Computed values

Within HSE06 on r²SCAN geometries, a Zn atom (bonded to 4 O; 3.69 Å from the defect) at an O vacancy (charge +2; the missing O was bonded to 1 In, 1 Ga and 1 Zn; nearest metals In at 2.1 Å, Zn at 2.2 Å, Ga at 2.4 Å, Zn at 2.9 Å and Zn at 3.0 Å) in amorphous InGaZnO4 (remark: such values missed their lab check; a learned potential made the glass; the sign means little, as η is near 1) is found to have a ⁶⁷Zn NMR quadrupolar coupling parameter C_Q of 10.8 MHz.